{"compound": "SiHI2 adsorbed on Si-terminated tetragonal WSi2(112) precovered with 6.4 CH per nm²", "system": "1.24 nm² cell", "method": "rev-vdW-DF2", "remark": "the surface itself rearranges; the layer rearranges into a higher form than its reference, and a lower one may exist", "shortest bond from adsorbate Si to surface Si [Å]": 2.39, "longest intra-adsorbate I-Si bond length [Å]": 2.53, "intra-adsorbate Si–H bond length [Å]": 1.50}
{"compound": "SiHCl2 adsorbed on Si-terminated PtSi(011) (axes b < a < c) precovered with 3.8 CH3 per nm²", "system": "1.58 nm² cell", "method": "rev-vdW-DF2", "shortest bond from adsorbate Si to surface Si [Å]": 2.35, "intra-adsorbate Cl–Si bond length [Å]": 2.08, "intra-adsorbate Si–H bond length [Å]": 1.49}